| crystal | space group | case | method | remark | result |
|---|---|---|---|---|---|
| TiAlN2 | I41/amd | Pt migration by the vacancy mechanism, an ordered alloy, on N's site, paired with a vacancy of N | RPBE on r²SCAN geometries | not checked against measurements; activation energies built on it missed their lab check | migration barrier within the (001) plane 3.45 eV; upper bound on the barrier to 3D long-range migration, Em 3.56 eV; highest transition-state energy among the impurity hops, referenced to the ground-state impurity–vacancy complex 1.50 eV |
| gas-phase dissociative ionization e⁻ + Ru(OMe)2 → Ru(OMe)⁺ + OCH3 + 2 e⁻ | - | - | CCSD(T)//ωB97X-D3(BJ) | not checked against measurements | Eth (thermochemical, 0 K) 10.88 eV |
| antiparallel bilayer of PtS2 on GaS sliding from AbbA BaC to AbbA CbA stacking | - | sites labeled bottom to top, uppercase for anions and lowercase for cations, strained to the same lattice parameter | rev-vdW-DF2 | not checked against measurements | lattice constant 3.573 Å; change in the electrostatic potential step (top vacuum minus bottom vacuum) -110.0 mV; switchable 2D polarization (half the absolute change in out-of-plane dipole moment per unit area) 0.487 pC/m |
| t-ZrO2:La (P42/nmc) with 12.5% La on the cation sublattice and 3.12% charge-compensating V_O on the O sublattice | - | lattice-matched to the polar phase's (001) plane under 0% biaxial strain, own minimum-energy orientation, cation disorder from a single Zr28La4O62 SQS | r²SCAN+rVV10 | the tetragonal cell is distorted, and is tetragonal only on average | average transverse effective charge Z*T of La 4.25 e; average transverse effective charge Z*T of Zr 5.39 e; average transverse effective charge Z*T of O -2.71 e |
| Si(100)-(2×1), with one OH and one H on each dimer, and every OH on the same side of the row | - | MoO2Cl2 adsorbed on a full inhibitor layer of (dimethylamino)trimethylsilane (bound by SiMe3(NMe2) + H* → SiC3H9* + C2H7N; 3.4 per nm²), 1.18 nm² cell, gas at 10 Pa | transition-state theory on HSE06-D3(BJ)//r²SCAN+rVV10 | not checked against measurements; with estimated vibrations | lg θeq for molecular adsorption at 400 °C, with no reactions considered -10.3 |
| orthorhombic HfO2 (hafnium oxide) | Pca21 | nitrogen at an interstitial site, using elemental reference phases for the atomic chemical potentials | rev-vdW-DF2 with HSE06 band edges | a lower state may be missing; not checked against measurements | defect formation energy at mid-gap 3.98 eV; lowest-formation-energy charge state at midgap -1 e |
| the aqueous cleavage of the Ge-Si bond of Ge(SiH3)(OH)2-SiH3 (a cluster model of SiGe) by HCl | - | 3 further explicit waters, etchant at 1 mol/L, its parts already together, direct path with no adduct | LC-ωPBE-D3(BJ)/SMD//B3LYP-D4 | this method missed its lab check; in ωB97M-V/SMD it lies below a neighboring minimum, so is no barrier from that side | Gibbs free energy change from the isolated reactants to the second transition state (involving 2 H transfers) at 25 °C 140.1 kJ/mol |
| native cobalt oxide, modelled as wurtzite CoO(0001) with 5.7 bridging OH/nm² | - | reaction [C2H3O2]* + MoO2Cl2 → Cl* + [C2H3O2]MoO2Cl* at a full inhibitor layer of acetic acid (bound by AcOH + OH* → C2H3O2* + H2O; 5.7 per nm²), less one molecule per cell,, supercell area of 1.40 nm² | rev-vdW-DF2//r²SCAN+rVV10 | not checked against measurements; this method nearly closes the oxide's gap | ΔE_rxn (separated reactants → adsorbed products) -0.49 eV |
| amorphous InGaZnO4 of low density (4.75 g/cm³) | - | O atom (bonded to 3 In and 1 Zn; 3.03 Å from the defect) at an O vacancy holding one H (charge -1; as H on metal; the missing O was bonded to 3 In; nearest metals In at 2.0 Å, In at 2.2 Å, In at 2.3 Å, Ga at 3.2 Å and Zn at 3.6 Å) | DFT (r2SCAN) | not checked against measurements; a learned potential made the glass; it may ionize in a larger cell; metals trap two of the electrons, and in HSE06 such forms are almost never as stable as charge +1; without the cell's charged background, about 0.2 eV higher per unit of positive charge; with the core hole its sign may differ | initial-state O 1s core-level binding energy shift relative to the O average in the defect-free film 0.14 eV; initial-state O 1s core-level binding energy shift relative to the same atom in the defect-free structure 0.03 eV |
| an extra Co atom in hydrogenated amorphous silicon carbide (SiC:H) with 42% H | - | charge 0, mean over cells | DFT (r2SCAN) | the glass is a bond-switching model | total spin magnetic moment at the top of the migration barrier 1 μ_B; dNN(Co) at the migration transition state 1.84 Å; E_strain(TS) of the amorphous host, migration 1.58 eV |
| interstitial O2 molecule in a-InGaZnO of composition In:Ga:Zn = 4:1:1 | - | next to a void, where at charge 0 it settles as molecular O2 in the triplet state, both O atoms lacking bonds to metal cations | DFT (r2SCAN) | a learned potential made the glass; not checked against measurements, and a related check on crystals missed; one site in one model | (0/2-) level's depth below the conduction band minimum 0.52 eV; (0/1-) level's depth below the conduction band minimum 0.44 eV; (1-/2-) level's depth below the conduction band minimum 0.61 eV |
| gas-phase dissociation MoO2Cl(NEt2) → MoO2(NEt2) + Cl | - | - | ωB97M-V//ωB97X-D3(BJ) | not checked against measurements | bond cleavage energy at 0 K 4.27 eV |
| wurtzite Al0.75Sc0.25N with Mg on 6.25% of the cation sites and compensating vacancies on 2.08% of the N sites | - | stress-free, one quasi-random Al33Sc12Mg3N47 cell, single domain | hybrid DFT (HSE06) | the same calculation in r2SCAN+rVV10 missed its lab check | piezoelectric charge constant d33 18.4 pm/V; piezoelectric charge constant d31 -6.5 pm/V; piezoelectric charge constant d15 -2.6 pm/V; piezoelectric strain coefficient d33,f of a laterally clamped film, along c 11.14 pm/V |
| cubic Al | Fm-3m | (111) cleavage through a layer of substitutional Pb on Al sites, Pb areal density 3.63 nm⁻², i.e. 1 per 4 in-plane primitive cells, uncharged cell, interlayer spacing 2.30 Å at the cut | RPBE on rescaled r²SCAN geometries | the same calculation in r2SCAN missed its lab check | relaxed ΔW_sep per Pb atom (bulk-to-surface E_seg, negative if embrittling) -1.93 eV; relative change in relaxed cleavage energy compared with the pristine crystal -71.3 % |
| yttrium-doped TiO2 anatase (2 Y in place of titanium and 1 vacant oxygen site in 12 formula units) | - | most stable configuration found, fully relaxed cell, P1 symmetry, ideal anatase axes with a ≤ b | DFT (PBEsol) | not checked against measurements; includes local shifts around the defects | site-averaged Ti polar displacement δa 0.015 Å; mean Ti polar displacement ⟨ub⟩ 0.016 Å; average c-axis polar displacement of titanium atoms 0.006 Å |
| homogeneous gas-phase protolytic reaction between WF6 and CH3OH producing W(CH3O)F5 and HF | - | - | ωB97M-V//ωB97X-D3(BJ) | this method missed its lab check on transition metals' reaction enthalpies | reaction enthalpy ΔHr (298 K) -15.7 kJ/mol; reaction Gibbs energy ΔrG at 100 °C and 1 bar -17.5 kJ/mol; reaction Gibbs energy ΔrG at 200 °C and 1 bar -17.4 kJ/mol; reaction Gibbs energy ΔrG at 300 °C and 1 bar -17.3 kJ/mol; reaction Gibbs energy ΔrG at 400 °C and 1 bar -17.3 kJ/mol |
| tetragonal WSi2 (tungsten silicide) | I4/mmm | silver diffusion by exchange with a vacancy, substituting for Si, as a complex with a vacant Si site | PBEsol on r²SCAN geometries | not checked against measurements; may not be converged with the cell's size | impurity–vacancy binding energy (positive if attractive) -0.27 eV |
| the aqueous conversion of [Ru(C3H3O4)(H2O)4]²⁺ (octahedral, doublet, ligand bound by 2 carboxyl O, protonated at carboxyl O) to [Ru(C3H3O4)(H2O)5]²⁺ (octahedral, doublet, ligand bound by 1 carboxyl O, protonated at carboxyl O) | - | balanced by liquid water; ligand, in any protonation state: malonate | r²SCAN-D4/SMD//B3LYP-D4 with no outer waters | not checked against measurements | standard Gibbs energy change (ΔG°, 25 °C) 3.1 kJ/mol |
| gas-phase reaction SrF2 → SrF + F | - | - | a collision-limit estimate on PBE0-D3(BJ) | not checked against measurements | log10 of an upper bound on the high-pressure rate constant in s⁻¹ at 200 °C -45.3; log10 of an upper bound on the high-pressure rate constant in s⁻¹ at 300 °C -34.7; log10 of an upper bound on the high-pressure rate constant in s⁻¹ at 400 °C -27.1 |
| gas-phase ligand-exchange reaction IrCl3 + Si2H6 → IrHCl2 + SiH3SiH2Cl | - | - | r²SCAN-D4//ωB97X-D3(BJ) | not checked against measurements; the saddle lies below the separated products; strong spin-orbit coupling is left out | activation enthalpy at 298 K relative to the separated reactants on the triplet surface -115.2 kJ/mol |
| gaseous InMe(NHtBu)⁺ | - | singlet, cation of: (tert-butylamido)(methyl)indium | ωB97X-D3(BJ) | - | center–ligand internuclear distance R(In–C) 2.070 Å; In-N internuclear distance 1.929 Å; C–In–N interatomic angle 179 degrees |
| clean GaN(10-10) surface | - | reaction Al (adatom) + Ga (top layer) → Al (top layer) + Ga (adatom) (an adatom's exchange into the top layer), surface supercell of 1.32 nm² | HSE06-D3(BJ)//r²SCAN+rVV10 | not checked against measurements | reaction energy (ΔE_rxn) -1.67 eV |
| bare TiN(100) | - | O atom (bonded to Ti of the surface) of reacted N2O (split into N2 (on Ti) and O (on Ti)), coverage 0.86 per nm² | RPBE ΔSCF on r²SCAN+rVV10 geometries | its lab check passed, but had no case like this; other products may be lower | O 1s core-level binding energy (CLBE, Fermi-level reference, aligned to one measured peak) 528.96 eV |
| pair of neutral Ni and Sr atoms in vacuum | - | energies in the center-of-mass system, collision at zero impact parameter, lowest state found | scalar-relativistic PBE0 | not checked against measurements | minimum approach distance at an energy of 1000 eV 0.592 Å; minimum approach distance at an energy of 3000 eV 0.412 Å |